First-principles data

Q: What does PBE0@PBE give for a (110)-oriented surface of tetragonal GaAgS2 (6.1 Å film)?
A: The electron affinity is 3.47 eV.

Task: estimate the PBEsol result for the (11-20) surface of InGa2P2Sb in P3m1 (4.1 Å film).
Answer: electron affinity 3.78 eV

Task: estimate the PBEsol result for a (100)-oriented surface of AgNaO2 in C2/m (5.6 Å film).
Answer: electron affinity 4.83 eV

Task: estimate the r²SCAN+rVV10 result for a 2D sheet of Ge2Sb2Se5 in P-3m1 (1 layer).
Answer: electron affinity 4.58 eV